Simulation summary

When the (010) surface of In4GaAs4Sb [Cm] (6.5 Å film) is calculated with hybrid DFT (HSE06), the computed bandgap energy is 0.9 eV. When Sc2Ag2Cr3WO16 [P-4m2] is calculated with MS0, the mh* (harmonic average over directions) is 2.597 m₀. We ran vdW-DF-cx on the barium aluminum germanide BaAl2Ge2 [I4/mmm] and found that its N(E) within ~0.2 eV of EF is 0.226 states/eV per atom. We ran hybrid DFT (HSE06) on PtNi3Al6 intermetallic [P3m1] (remark: doubtful: it includes the strain energy of another functional's geometry) and found that its ΔHf is -0.8 eV per atom. When a (110)-cut slab of NiCu4 intermetallic (~8 Å thick ({210} of the parent cubic lattice)) is calculated with PBEsol+DMFT, the largest local d moment surviving at long times in the paramagnet is 0.164 μ_B, the maximum short-time (τ = 0) d-shell moment is 0.956 μ_B and the quasi-particle mass in units of the bare band mass is 1.339. We ran OFR2 on B8 AlP and found that its N(E) within ~0.4 eV of EF is 0.183 states/eV per atom. We ran PBEsol0 on Tl3AlGa2Se4Te2 [Cm] (remark: doubtful: it includes the strain energy of another functional's geometry) and found that its alloy formation enthalpy from the Cm parent compounds Tl3Ga3Se4Te2 and Tl3Al3Se4Te2 is 3.145 meV atom⁻¹. We ran HSEsol on the (10-10) surface plane of rubidium iron molybdenum oxide RbFeMo2O8 [P-3] (4.9 Å slab) (remark: not the ground state) and found that its electron affinity (EA) is 5.5 eV.